Simulation summary

r2SCAN run on Co8NiPd2 (C2/m) finished: density of electronic states g(E) within roughly 0.4 eV on either side of the Fermi level = 0.815 states/eV per atom, spin polarization near the Fermi level = -68.22 %, highest spin magnetic moment among all atomic sites = 2.061 μB